First-principles data

1. interstitial H in amorphous SnO2, 156-atom sample no. 4: r2SCAN + transition-state theory (remark: a learned potential made the glass; not checked against measurements) H/D diffusivity ratio, DH/DD, at 100 °C 6.6, H/D diffusivity ratio, DH/DD, at 200 °C 3.7, H/D diffusivity ratio, DH/DD, at 300 °C 2.6, H/D diffusivity ratio, DH/DD, at 400 °C 2.1
2. H_i defect in amorphous In-Ga oxide, cation ratio In:Ga = 1:1, simulation cell of 180 atoms, sample ID 8: r2SCAN + transition-state theory (remark: a learned potential made the glass; not checked against measurements) H/D diffusivity ratio, DH/DD, at 100 °C 2.2, H/D diffusivity ratio, DH/DD, at 200 °C 1.9, H/D diffusivity ratio, DH/DD, at 300 °C 1.8